First-principles data

According to r²SCAN+rVV10, SnSe [P63mc] has a lattice constant a of 4.043 Å, a lattice constant c of 16.25 Å, a density of 5.707 g/cm³ and a mean distance to the nearest neighbour of 2.731 Å. Measurements on SnSe (Pnma) find a density of 6.18 g/cm³ (theoretical (fully dense) density).
According to PET-MAD-S 1.6 (machine-learned potential), AgCu2SbSe4 [I-42m] has a lowest optical phonon at the zone centre (negative if imaginary) of 31.87 cm⁻¹, a mean lattice thermal conductivity at 300 K of 1.245 W/(m K), a lattice thermal conductivity across the c axis at 300 K of 1.367 W/(m K), a lattice thermal conductivity along the c axis at 300 K of 1.000 W/(m K) and a mean lattice thermal conductivity at 300 K with a single isotope of each element of 1.248 W/(m K).
At the PET-OMAD-S (machine-learned potential) level, Cd4SnS5 [I4/mmm, No. 139] (pressure: 1 GPa) shows a volume of 20 Å³ per atom.
According to r2SCAN meta-GGA, ordered BaSn0.5Ge0.5 [Amm2, No. 38] (+1.5% equibiaxial strain in (001)) has a density of states within about 0.2 eV of the Fermi level of 0.286 states/eV per atom, a mean Fermi velocity of 3.199 10⁵ m/s, an energy relative to the unstrained cell of 3.163 meV/atom and a mean in-plane stress, positive in tension of 0.963 GPa.